Simulation summary

With r2SCAN+rVV10, we obtain for GdCCl [C2/m] a volumetric mass density of 5.58 g/cm³, a decomposition energy ΔE$_d$ (compound minus competing phases) of -15 meV/atom, an energy of cohesion of 5.94 eV atom⁻¹ and a total density of states (TDOS) at E$_F$ of 0.25 per eV per atom.
Calculations on LiGeBr3 [R3c] with r2SCAN+rVV10 yield a volumetric mass density of 3.84 g/cm³, a decomposition energy ΔE$_d$ (compound minus competing phases) of 17 meV/atom and an energy of cohesion of 3.04 eV atom⁻¹.
Calculations on Rb2MnBr4 [I4/mmm] with r2SCAN+U+rVV10 yield a volumetric mass density of 3.81 g/cm³ and a decomposition energy ΔE$_d$ (compound minus competing phases) of 10 meV/atom.
With r²SCAN, we obtain for Li$_3$Ni$_2$MnO$_6$ [C2/m] a volumetric mass density of 4.73 g/cm³, a decomposition energy ΔE$_d$ (compound minus competing phases) of 38 meV/atom, an energy of cohesion of 4.66 eV atom⁻¹ and a total density of states (TDOS) at E$_F$ of 0.32 per eV per atom.
With r²SCAN, we obtain for AgCd [R3] a volumetric mass density of 9.58 g/cm³, a decomposition energy ΔE$_d$ (compound minus competing phases) of 22 meV/atom, an energy of cohesion of 2.02 eV atom⁻¹ and a total density of states (TDOS) at E$_F$ of 0.23 per eV per atom.
Calculations on hexagonal lanthanum bromide [P6$_3$/m] with r2SCAN+rVV10 yield a volumetric mass density of 5.08 g/cm³ and an energy of cohesion of 4.47 eV atom⁻¹. In experiments on LaBr3 (P63/m), the density is 5.1 g/cm³ and the cohesive energy is 4.32 eV per atom (heats of formation).
Calculations on Co$_3$TeO$_6$ (tricobalt tellurate) [R3] with r2SCAN+U+rVV10 yield a volumetric mass density of 6.21 g/cm³.
Calculations on Ca$_7$Si$_2$Sb$_2$ [R$\bar{3}$m] with r²SCAN yield a volumetric mass density of 2.72 g/cm³, a decomposition energy ΔE$_d$ (compound minus competing phases) of 38 meV/atom and an energy of cohesion of 3.47 eV atom⁻¹.